MoO(N(CH3)2) adsorbed on Mo(110)
functional: rev-vdW-DF2
minimum Mo-Mo bond length between adsorbate and surface: 2.41 Å
nearest surface Mo distance from adsorbate N: 2.24 Å
nearest surface Mo distance from adsorbate O: 2.10 Å
Mo–N bond distance in the adsorbate: 2.12 Å
maximum C-N bond length within the adsorbate: 1.48 Å
Mo–O bond distance in the adsorbate: 2.14 Å

MoO(NH3)(OH) adsorbed on the Mo/N-terminated (001) surface of β-Mo2N
functional: rev-vdW-DF2
minimum Mo-Mo bond length between adsorbate and surface: 2.62 Å
nearest surface Mo distance from adsorbate O: 2.01 Å
Mo–N bond distance in the adsorbate: 2.28 Å
N–H bond distance in the adsorbate: 1.02 Å
maximum Mo-O bond length within the adsorbate: 2.07 Å
O–H bond distance in the adsorbate: 0.97 Å